DFT results

Ca2AsH (space group P-3m1); RPA@r2SCAN; formation energy from the elements: -0.66 eV atom⁻¹